First-principles data

## V_As–F complex near the pseudomorphic In0.5Ga0.5As/InP(001) interface, 0.8 Å deep in In0.5Ga0.5As, measured from interface 1
HSE06 results
remark: one site in one model; its depth differs with its charge; this method missed its lab check
energy of the +2/0 transition level relative to the valence-band edge of In0.5Ga0.5As: 0.21 eV

## HfAl3 in I4/mmm, tetragonal, TiAl3 prototype, Pearson symbol tI8
r2SCAN results
remark: not checked against measurements
area-normalised bulk conductance in the ballistic limit ([001] direction, 300 K): 0.474 ×10¹⁵ S/m²

## MgO in Fm-3m, B on Mg's site next to Na on Mg's site, charge +1, spin 1/2, about C1 symmetry, nucleus: Mg with 6 O at 2.02 to 2.15 Å, 2.02 Å from the atom with the most spin
HSE06 results
remark: the isotropic part lacks core polarization
²⁵Mg isotropic hyperfine coupling constant: 3.66 MHz
²⁵Mg axial hyperfine parameter b (A∥ = a + 2b): -0.40 MHz

## missing O atom near the interface of Al2O3 with 4H-SiC(0001), 0.5 Å into the amorphous Al2O3 from interface 2, the C face, (000-1), of 4H-SiC against Al2O3, total charge +1, reaction: H in the O vacancy → the vacancy + H on a nearby anion
HSE06 + transition-state theory with a kT/h prefactor results
remark: one path at one site in one model; the reactants have a lower arrangement; not checked against measurements
base-10 logarithm of the zero-point-corrected forward rate in s⁻¹ at 125 °C: -15.3
base-10 logarithm of the zero-point-corrected forward rate in s⁻¹ at 400 °C: -3.6

## SrF2 in Fm-3m, fluorite-type structure, in tension along [100], other stresses relaxed
r2SCAN results
remark: past the first instability in r2SCAN
true tensile stress at 17.5% strain: 17.5 GPa
true tensile stress at 20% strain: 19.9 GPa
true tensile stress at 22.5% strain: 22.2 GPa
true tensile stress at 25% strain: 24.4 GPa
true tensile stress at 27.5% strain: 26.4 GPa
true tensile stress at 30% strain: 28.2 GPa

## W/o-HfO2/W stack in short circuit ((001)-oriented Pca2_1 film, (110)-oriented metal), 8 cation planes thick, bcc W strained to fit the film, abrupt single-domain model, polarization counted from cubic fluorite, with 1 O removed for each outermost cation at its top interface, polarized away from the top interface
PBEsol on r2SCAN+rVV10 geometries results
remark: the same calculation in HSE06 missed its lab check
n-type Schottky barrier with polarisation pointing away from the interface: 1.45 eV
electron barrier height for polarization directed toward the interface: 2.06 eV
depth of the valence-band maximum below the electrode Fermi level (P away from the interface): 2.97 eV
p-type SBH (polarization into the interface): 2.36 eV

## amorphous In-Ga-Zn oxide (In:Ga:Zn = 2:3:1), O atom (bonded to 1 In, 1 Ga and 1 Zn at 1.84 to 2.12 Å), defect-free, quenched sample 8
LAK on r2SCAN geometries results
remark: such values missed their lab check; a learned potential made the glass
¹⁷O quadrupole coupling constant (C_Q): 4.05 MHz

## γ-InSe (R3m) doped with Ge on 2% of the In sites (3.4×10²⁰ cm⁻³), bulk layered crystal, periodic array of neutral dopants, site beside 3 Se and 1 In (in its layer's upper half, along z), at the undoped r2SCAN+rVV10 lattice, a competing form, moved to the site beside 3 Se and 1 In (in its layer's lower half, along z), site symmetry 3m
r2SCAN+rVV10 results
remark: not checked against measurements
energy above the ground-state defect configuration with 3m site symmetry: 0.00 eV
mean bond distance between the germanium atom and its first neighbours: 2.619 Å
min. NN distance of Ge: 2.543 Å
max. Ge NN distance: 2.848 Å
Ge displacement from the substitutional site: 0.11 Å
magnetic moment per dopant atom: 0.94 μ_B

## wurtzite AlN with Li on 8.33% of the cation sites and P on 8.33% of the cation sites, stress-free, one quasi-random Al40Li4P4N48 cell, uniform polarization reversal through the layered hexagonal structure
r2SCAN+rVV10 results
volume per cation at the transition state: 19.35 Å^3
c/a ratio at the saddle point: 1.292
calculated Eg (at the transition state): 2.1 eV

## gallium arsenide, W interstitial, charge +3, spin 3/2, about Td symmetry, nucleus: As with 4 Ga at 2.51 to 2.53 Å and 1 W at 2.81 Å, 2.81 Å from the atom with the most spin, mean of 6 alike
PBEsol on HSE06 geometries results
arsenic-75 quadrupolar coupling constant CQ: -39.7 MHz
Voronoi spin population of the atom: 0.090 electrons

## interstitial F in amorphous In-Ga-Zn oxide (In:Ga:Zn = 1:4:1), at a site where it rests at charge -1 as a fluoride ion, with F bonded to Ga at 1.84 Å, Ga at 2.19 Å, Fermi level at the conduction band minimum, against ½F2
HISS results
remark: a learned potential made the glass; not checked against measurements; one site in one model; includes a lasting rearrangement of the glass
defect formation energy, q = -1: -3.71 eV

## O vacancy with added N near the amorphous Al2O3/amorphous InGa3Zn2O8 interface, a-Al2O3 side of interface 1, d = 0.7 Å
HISS results
remark: one site in one model; a lower state of another sort isn't counted; a lower structure may be missing; includes a wider rearrangement of the stack; an unsure charge correction; not checked against measurements
nitrogen binding energy (positive when bound, relative to the free atom) for a midgap Fermi level in amorphous InGa3Zn2O8: 1.63 eV

## GaN(0001) with three F for every four top Ga atoms, recoil ejection of N from the surface, N atom 2.34 Å below the topmost atom, with 4 N-Ga bonds to the surface, 11.44 eV recoil along the outward surface normal, 1.05 nm² cell, 0 K, single trajectory
r2SCAN molecular dynamics results
surface-normal KE of N (t = 56.39 fs): 0.76 eV
surface-normal KE of N (t = 71.01 fs): 0.65 eV

## amorphous multicomponent oxide with In, Ga and Zn cations in a mole ratio of 5:1:6, nearest metal to an H on metal at interstitial H (charge -1)
HSE06 ΔSCF on r2SCAN geometries results
remark: not checked against measurements; a learned potential made the glass; without the cell's charged background, about 0.2 eV higher per unit of positive charge; some sites include a lasting rearrangement of the glass; most sites probably have a lower form
mean In 3d core-level binding-energy shift over 9 In sites (relative to the In mean in the defect-free film): -0.16 eV
lowest In 3d binding energy shift among 9 In sites with respect to the In average in the defect-free film: -0.60 eV
In 3d core-level binding energy shift relative to the In average in the defect-free film (maximum over 9 sites where the atom is In): 0.19 eV
mean Zn 2p core-level binding-energy shift over 18 Zn sites (relative to the Zn mean in the defect-free film): 0.09 eV
lowest Zn 2p binding energy shift among 18 Zn sites with respect to the Zn average in the defect-free film: -0.33 eV
Zn 2p core-level binding energy shift relative to the Zn average in the defect-free film (maximum over 18 sites where the atom is Zn): 0.73 eV

## Pca2₁ HfO2:N (3.12% anion-site substitution, 1.56% of O sites vacant for charge compensation), (111)-oriented film under +2% in-plane biaxial strain, Hf32O61N2 cell, homogeneous switching through the tetragonal structure
r2SCAN+rVV10 results
remark: this method missed its lab check; the tetragonal structure is distorted; real films switch at far lower fields
intrinsic Ec from the steepest slope of the path (forward): 14.1 MV/cm
intrinsic coercive field from the maximum slope of the switching path, backward: 12.1 MV/cm

## monoclinic zirconium dioxide, Zr-site Pb, total magnetic moment 1 μB for q = -1 and 0 μB for q = -2
HSE06 results
remark: one charge is never the lowest (negative U); such values missed their lab check
0 K emission peak width (FWHM) for capture of a CBM electron by the -1 charge state: 0.58 eV

## β-Si3N4(10-10) with surface densities of 4.5 nm⁻² for NH2 and 4.5 nm⁻² for NH, band of the antisymmetric N-H stretch of hydrogen-bonded NH2 bonded to Si (one mode per cell) at the reacting site after the step N-H* + SiMe3(NMe2) → N-SiMe3* + HNMe2, simulation cell of 1.3 nm²
PBEsol results
remark: such values missed their lab check in r2SCAN+rVV10; the product may have lower forms
harmonic frequency: 3435 cm⁻¹

## amorphous Ga2O3, O atom (bonded to 3 Ga; 3.44 Å from the defect) at an O vacancy holding two H (charge 0; as two H on metals; the missing O was bonded to 3 Ga; nearest metals Ga at 1.7 Å, Ga at 2.1 Å, Ga at 2.9 Å, Ga at 3.2 Å and Ga at 3.5 Å)
HSE06 on r2SCAN geometries results
remark: such values missed their lab check; a learned potential made the glass
¹⁷O quadrupole coupling constant (C_Q): 6.09 MHz

## SiO2 on 4H-SiC(11-20), Si atom (bonded to 3 O at 1.61 to 1.65 Å and 1 C at 1.82 Å; 1.3 Å from the defect's centre; 0.4 Å into the amorphous SiO2 from the interface) at a Si vacancy (charge -2; 0.7 Å into the 4H-SiC from the interface) in a stack
HSE06 results
remark: one small model of the interface; atoms move off their sites; not converged with the cell's size
IAO partial charge on Si in the ground state: 1.63 e

## wurtzite BeO in P63mc, Ca on Be's site
r2SCAN results
remark: may be far off, from a poor partition
Bader charge on Ca for defect charge state q = 0: 1.48 e
Bader charge on Ca for defect charge state q = -2: 1.36 e

## O-deficient antipolar orthorhombic (Pbca) Hf0.5Zr0.5O2 with 3.12% of the O sites vacant, uncompensated, Hf16Zr16O62 SQS supercell, one configuration, matched to the polar phase's (111) plane at +2% biaxial strain, own lowest-energy orientation
PBEsol results
remark: not checked against measurements
energy above the polar Pca2_1 film: -8.6 meV per formula unit

## Mo(111) with subsurface interstitial N, most favorable subsurface site in the top 2.15 Å for the most weakly adsorbed atom at a coverage of 9.7 N atoms per nm² (5 per supercell), the rest left on the surface
r2SCAN+rVV10 on rescaled rev-vdW-DF2 geometries results
remark: the same calculation in rev-vdW-DF2 missed its lab check on pure metals; the layer reconstructs the surface, and other reconstructions may be lower; metastable, as a structure with one of the layer's atoms under the surface lies lower
energy difference ΔE with respect to N at the surface adsorption site: 0.92 eV

## H interstitial near the amorphous Al2O3/bixbyite In2O3(001) interface, 0.9 Å into the bixbyite In2O3 from interface 1, bonded to 1 O at charge +1, bonded to 1 Al + 1 In at charge -1, Fermi level at the VBM of bixbyite In2O3, against H2 molecules
HISS results
remark: one site in one model; not checked against measurements
formation energy (q = 0): 2.76 eV
formation energy (q = -1): 5.06 eV

## TS2 (Ga–As hydrolysis by H2O, GaAs model cluster Ga(OH)2(H2O)-AsH2, aqueous phase), 3 further explicit waters, in pure water, hydrolysis; at this point: Ga-As breaks
ωB97M-V/SMD//B3LYP-D4 results
WBI of the Ga–As bond to the leaving group: 0.32
IAO partial charge of the central Ga: 1.25 e
IAO partial charge of the leaving arsenic atom: 0.25 e